Computed values

formula  space group  system  method  nearest-neighbor Cu–As distance (3 As atoms) [Å]  nearest-neighbor Cu–Ga distance (3 Ga atoms) [Å]
zinc-blende GaAs  F-43m  interstitial Cu, charge +1  DFT (r2SCAN)  2.41  2.52